Calculated properties

triclinic BeAg2SnTe3S [P1]; HSE06; mean distance from Te to its nearest neighbour: 2.466 Å